First-principles data

tetragonal P42/nmc Hf₀.₅Zr₀.₅O₂ with Ga and Ta substituting 3.12% and 3.12% of the cations, respectively, no applied stress, one SQS realization with cell contents Hf₁₅Zr₁₅GaTaO₆₄ / r2SCAN (remark: not checked against measurements) / average ion-clamped dielectric constant ε_∞ 4.90
the fourth transition state in the aqueous cleavage of the Si-N bond of SiF3-N(SiH3)2 (a cluster model of silicon nitride) by HF2⁻ with NH4⁺, 3 further explicit waters, etchant at 1 mol/L, its parts already together, associative path; at this point: Si-N breaks / B3LYP-D4/C-PCM / Si-N bond distance (bond to the leaving group) 3.239 Å / imaginary-mode frequency ν_i (magnitude) 55 cm⁻¹
bare Ru(0001), surface Ru atom (bonded to H and 9 Ru, and to Si of the adsorbate; 0.1 Å above the adsorbate-free surface's top heavy atom; one of 2 alike) beside reacted SiH2(NEt2)2 (split into C8H20N2Si (on Ru) and 2 × H (on Ru)), coverage 0.63 per nm² / PBEsol ΔSCF on r²SCAN+rVV10 geometries (remark: its lab check passed, but had no case like this; other products may be lower) / Ru 3d5/2 core-level binding energy (CLBE, Fermi-level reference, aligned to one measured peak) 279.61 eV / ΔE_B(Ru 3d5/2) relative to the substrate line -0.39 eV
the reaction cyclo[C(CCH2)CCHCHCH]* → cyclo[C(C)CCHCHCH]* + CH2* on Ni/Si-terminated NiSi(111) / optB88-vdW//rev-vdW-DF2 (remark: not checked against measurements; the surface itself rearranges) / ΔE_r (each adsorbed species calculated separately) 0.10 eV
single chromium atom on free-standing graphene with a divacancy whose 4 rim carbons each carry one H, at the transition state for crossing the sheet / r²SCAN+rVV10 / E_def(sheet) 1.40 eV
unimolecular decomposition of InHF₂(g) to InF₂(g) and H(g) / r²SCAN-D4//ωB97X-D3(BJ) (remark: not checked against measurements) / dissociation energy at 0 K 2.78 eV
O-site N dopant in amorphous InGaZnO (In/Ga/Zn = 1/3/2) / HISS (remark: a learned potential made the glass; not checked against measurements, and a related check on crystals missed; a single hole may be bound too weakly) / standard deviation over sites of the effective correlation energy U 0.84 eV
bare Mo(110), reaction Mo(CO)6 → Mo(CO)5* + CO* at a full inhibitor layer of acetylacetone (enol) (bound by Hacac → C5H7O2* + ½ H2; 3.3 per nm²), 1.54 nm² cell / r²SCAN+rVV10 (remark: not checked against measurements) / ΔE, separated reactants → adsorbed products 0.59 eV
CoSi2 (space group Fm-3m), fluorite-type structure, in tension along [210], other stresses relaxed / RPBE / tensile Cauchy stress σ at a strain of 1% 1.49 GPa / tensile Cauchy stress σ at a strain of 2.5% 3.65 GPa / tensile Cauchy stress σ at a strain of 5% 6.96 GPa / tensile Cauchy stress σ at a strain of 7.5% 9.95 GPa / tensile Cauchy stress σ at a strain of 10% 12.6 GPa
non-crystalline In-Ga oxide of metal composition In:Ga = 3:1, O atom (bonded to 4 In; 3.26 Å from the defect) (the lower in coupling of 2 such) at interstitial H (charge -1; as H on metal; nearest metals In at 1.8 Å, In at 1.9 Å, Ga at 2.8 Å, Ga at 3.0 Å and Ga at 3.7 Å) / LAK on r²SCAN geometries (remark: such values missed their lab check; a learned potential made the glass; usually not the lowest form at this charge) / C_Q (e²qQ/h) of ¹⁷O 1.52 MHz
pre-reaction complex of the gas-phase ligand exchange SiH(CH₃)₃ + BH₃ → SiH₂(CH₃)₂ + BH₂CH₃, total electron spin 0 / ωB97X-D3(BJ) / S − S(separated reactants) at 298 K and 1 bar -132.8 J/(mol K) / length of the extra silicon-boron bond connecting the two reaction partners 2.23 Å / MBO(Si–B) for the additional bond between reactants 1 and 2 0.33 / length of the extra hydrogen-boron bond connecting the two reaction partners 1.28 Å / MBO(H–B) for the additional bond between reactants 1 and 2 0.45 / q_Hirshfeld (first reactant fragment) 0.25 e
interstitial O₂ molecule in a-InGaO with In:Ga = 1:1, void-adjacent site where it sits as triplet O₂ in charge state 0, neither O bonded to a metal, E_F at the CBM, relative to O₂ gas / HISS (remark: a learned potential made the glass; not checked against measurements, and a related check on crystals missed; without dispersion; one site in one model) / formation energy in charge state 0 1.12 eV / formation energy in charge state -1 0.04 eV / formation energy in charge state -2 -1.42 eV
L12 MgAg₃ / r2SCAN (remark: not checked against measurements) / Mg s contribution to the projected density of states at the Fermi level 10 % / Mg-p fraction of the projected DOS at the Fermi energy 11 % / Ag s contribution to the projected density of states at the Fermi level 38 % / Ag-p fraction of the projected DOS at the Fermi energy 28 % / Ag d-orbital share of the PDOS at E_F 12 %
rutile TiO₂, epitaxial (101) film with 50% of the coherent strain on MoO₂, space group P1 / LDA (remark: not checked against measurements; its symmetry isn't settled) / strain energy E_strain relative to the zero-stress cell 30.2 meV per formula unit / avg. in-plane stress (tensile +, compressive −) 7.1 GPa / in-plane film strain due to the basal lattice mismatch (positive if tensile) 2.89 % / in-plane epitaxial strain applied through c (positive for tension) -2.76 %
gas-phase ion-pair formation e⁻ + SnCl3(dmae) → SnCl3⁻ + dmae⁺ (rearranged) + e⁻, dmae: 2-dimethylaminoethoxo / B2GP-PLYP-D3(BJ)//ωB97X-D3(BJ) (remark: not checked against measurements) / thermochemical threshold E_th(0 K) 4.48 eV
isolated neutral B–Tl atom pair, state: lowest found, energy reference: free atoms / scalar-relativistic MP2 (remark: not checked against measurements) / interaction potential at an internuclear distance of 0.6 Å 391.1 eV / interaction potential at an internuclear distance of 0.7 Å 229.4 eV
wz-Al₀.₇₅Sc₀.₂₅N with a cation-site Lu concentration of 4.17%, 0 GPa, one Al₃₄Sc₁₂Lu₂N₄₈ quasirandom supercell, spatially uniform +P to −P switching through P6_3/mmc / HSE06 on r²SCAN+rVV10 geometries (remark: not checked against measurements) / polarization switching barrier 119.5 meV per formula unit
reaction of H₂O with SiF(OH)₂(OSiH₃) in water to give SiH₃(OH) and SiF(OH)₃, un-ionized molecules at 1 M in pure water, without explicit solvation / DLPNO-CCSD(T)/CBS//B3LYP-D4 plus ωB97M-V/SMD solvation (remark: checked against only a few measurements) / free-energy change ΔG from reactants to products at 25 °C 6.0 kJ mol⁻¹
gallium arsenide (GaAs), vacancy on the As sublattice (V_As), charge +2, spin 1/2, about C3v symmetry, nucleus: As with 4 Ga at 2.45 to 2.46 Å, 6.02 Å from the atom with the most spin, mean of 3 alike / PBEsol on HSE06 geometries (remark: this charge is never the stable one) / ∫(ρ↑ − ρ↓) dV over the atom's Voronoi cell 0.009 electrons
non-crystalline Ga-Zn oxide of metal composition Ga:Zn = 5:1, O atom (bonded to 3 Ga; 2.50 Å from the defect) at interstitial H (charge -1; as H on metal; nearest metals Ga at 1.5 Å, Ga at 1.8 Å, Ga at 3.0 Å, Ga at 3.1 Å and Ga at 3.2 Å) / LAK on r²SCAN geometries (remark: such values missed their lab check; a learned potential made the glass; usually not the lowest form at this charge; the sign means little, as η is near 1) / C_Q (e²qQ/h) of ¹⁷O 3.87 MHz
zinc telluride (ZnTe) (space group F4̄3m), (110) antiphase boundary, laterally shifted from the ideal geometry, 3% out-of-plane tension, constant-stress work term included, 32 Å between periodic faults / TASK on r²SCAN geometries (remark: not checked against measurements) / computed bandgap narrowing 1.447 eV / valence band edge shift with respect to the perfect crystal 0.546 eV / E_CBM − E_CBM(perfect crystal) -0.900 eV
the gas-phase dissociation CBr2I⁺ → CBrI + Br⁺ / ωB97M-V//ωB97X-D3(BJ) (remark: not checked against measurements) / dissociation energy D_0 6.38 eV
polar orthorhombic zirconia, Mg at an interstitial site (Mgᵢ) / DD-RSH-CAM (remark: the carriers may be the host's own; a lower state may be missing; a further charge may be stable; this method missed its lab check) / highest stable charge q 2 e / lowest thermodynamically stable charge state 0.00 e
O-deficient site (V_O) with added Cl close to the a-HfO₂/a-In₂O₃ interface, 1.0 angstroms inside the HfO₂ (amorphous) from interface 1 / HISS (remark: one site in one model; a lower structure may be missing; not checked against measurements) / Cl binding energy with E_F at midgap of a-In₂O₃ (free-atom reference, positive = bound) 2.24 eV / binding energy of Cl relative to a free Cl atom (positive if bound), Fermi level at the CBM of amorphous In₂O₃ 3.72 eV